Calculated properties

Within r2SCAN, monoclinic AuLa₂As₂O (C2/m, #12) (remark: has imaginary modes; without LO-TO splitting) is found to have a highest zone-center phonon of 343 cm-1.